Simulation summary

Within r2SCAN shifted to the HSE06 gap, tetragonal ScIn(AsO4)2 [I-4m2, #119] is found to have an ordinary refractive index at 589 nm of 1.87 and a refractive index along the c axis at 589 nm of 1.99.

orthorhombic Ta2Pd3S8 [Pbam, #55] was studied in r2SCAN shifted to the HSE06 gap, where its na(589 nm) equals 4.01, its refractive index along the b axis at 589 nm equals 3.83 and its refractive index along the c axis at 589 nm equals 4.06.

C12H8FN2O2V [P-1] was studied in r2SCAN+rVV10 shifted to the HSE06 gap, where its n(589 nm) at 33° from the a axis equals 1.77, its RI at 589 nm (35° from the c axis) equals 2.11 and its RI at 589 nm (56° from the c axis) equals 2.36.

monoclinic K3ZrS3 [C2/m, #12] was studied in r2SCAN+rVV10 shifted to the HSE06 gap, where its n(589 nm) at 15° from the a axis equals 1.53, its refractive index along the b axis at 589 nm equals 2.06 and its RI at 589 nm (27° from the c axis) equals 2.37.

Tm2Te4SO14 [P-1] was studied in r2SCAN shifted to the HSE06 gap, where its n (λ = 589 nm, E at 18° to b) equals 1.95, its RI at 589 nm (41° from the c axis) equals 2.02 and its n(589 nm) at 19° from the a axis equals 2.06.

Within r2SCAN shifted to the HSE06 gap, monoclinic AsP2BrO8 [C2/m, #12] is found to have a RI at 589 nm (36° from the c axis) of 1.64, a refractive index along the b axis at 589 nm of 1.64 and a n(589 nm) at 47° from the a axis of 1.90.

C14H19BF2O3 [P-1] was studied in r2SCAN+rVV10 shifted to the HSE06 gap, where its n(589 nm) at 47° from the a axis equals 1.58, its RI at 589 nm (27° from the c axis) equals 1.66 and its n (λ = 589 nm, E at 36° to b) equals 1.76.

Within r2SCAN+U+rVV10 shifted to the HSE06 gap, triclinic FeOF3 [P-1, #2] is found to have a RI at 589 nm (4° from the c axis) of 1.43, a principal refractive index at 589 nm (axis close to the bc-plane normal) of 1.50 and a refractive index at 589 nm normal to the ac plane of 1.58.

rhombohedral YBr3 [R-3, #148] was studied in r2SCAN+rVV10 shifted to the HSE06 gap, where its ordinary refractive index at 589 nm equals 1.92 and its refractive index along the c axis at 589 nm equals 1.89.

Within r2SCAN shifted to the HSE06 gap, monoclinic SnSbF5 [Cc, #9] is found to have a n(589 nm) at 36° from the a axis of 1.75, a RI at 589 nm (47° from the c axis) of 1.82 and a refractive index along the b axis at 589 nm of 1.83.

Within r2SCAN shifted to the HSE06 gap, trigonal CsAgPtF6 [P312, #149] is found to have an ordinary refractive index at 589 nm of 1.57 and a refractive index along the c axis at 589 nm of 1.53.

Within r2SCAN shifted to the HSE06 gap, EuHfO3Cl [C2/m] is found to have a RI at 589 nm (48° from the c axis) of 1.89, a n(589 nm) at 30° from the a axis of 1.94 and a refractive index along the b axis at 589 nm of 2.02.

Within r2SCAN+rVV10 shifted to the HSE06 gap, BeCdSn2As4 [I-42m] is found to have an ordinary refractive index at 589 nm of 4.15 and a refractive index along the c axis at 589 nm of 4.46.

Within r2SCAN shifted to the HSE06 gap, monoclinic Na3Mg2SbS6 [C2/m, #12] is found to have a RI (λ = 589 nm, ⊥ ab plane) of 2.37, a refractive index along the b axis at 589 nm of 2.62 and a na(589 nm) of 2.62.

monoclinic CaMoSbO6 [C2/c, #15] was studied in r2SCAN+U shifted to the HSE06 gap, where its RI at 589 nm (18° from the c axis) equals 2.02, its n(589 nm) at 19° from the a axis equals 2.27 and its refractive index along the b axis at 589 nm equals 2.32.

monoclinic Rb2CdAsH [P2_1/m, #11] was studied in r2SCAN+rVV10 shifted to the HSE06 gap, where its RI at 589 nm (37° from the c axis) equals 2.52, its n(589 nm) at 18° from the a axis equals 2.60 and its refractive index along the b axis at 589 nm equals 3.47.

triclinic LiAg2PdBr6 [P1, #1] was studied in r2SCAN+rVV10 shifted to the HSE06 gap, where its n(589 nm) at 8° from the a axis equals 1.85, its RI at 589 nm (27° from the c axis) equals 2.46 and its n (λ = 589 nm, E at 36° to b) equals 2.55.

orthorhombic MnAlF5 [Cmcm, #63] was studied in r2SCAN+U shifted to the HSE06 gap, where its na(589 nm) equals 1.43, its refractive index along the b axis at 589 nm equals 1.42 and its refractive index along the c axis at 589 nm equals 1.42.

Within r2SCAN+rVV10 shifted to the HSE06 gap, monoclinic (HCl)(HI) [Cm, #8] is found to have a refractive index along the b axis at 589 nm of 1.63, a RI at 589 nm (17° from the c axis) of 1.79 and a n(589 nm) at 17° from the a axis of 1.83.

monoclinic Ba6P2NF3 [C2/m, #12] was studied in r2SCAN+rVV10 shifted to the HSE06 gap, where its n(589 nm) at 36° from the a axis equals 2.73, its refractive index along the b axis at 589 nm equals 2.77 and its RI at 589 nm (54° from the c axis) equals 2.88.

C19H14Cl2O2 [P-1] was studied in r2SCAN+rVV10 shifted to the HSE06 gap, where its n(589 nm) at 20° from the a axis equals 1.72, its RI at 589 nm (41° from the c axis) equals 1.77 and its n (λ = 589 nm, E at 49° to b) equals 2.00.

Within r2SCAN shifted to the HSE06 gap, rhombohedral Na3Ag(NO3)4 [R32, #155] is found to have an ordinary refractive index at 589 nm of 1.75 and a refractive index along the c axis at 589 nm of 1.41.

monoclinic C8H18N3S3V [P2_1, #4] was studied in r2SCAN+rVV10 shifted to the HSE06 gap, where its refractive index along the b axis at 589 nm equals 1.91, its n(589 nm) at 31° from the a axis equals 1.93 and its RI at 589 nm (32° from the c axis) equals 2.11.

monoclinic LiSr2Co2N3 [C2/c, #15] was studied in r2SCAN shifted to the HSE06 gap, where its RI at 589 nm (41° from the c axis) equals 2.92, its refractive index along the b axis at 589 nm equals 3.66 and its n(589 nm) at 38° from the a axis equals 4.34.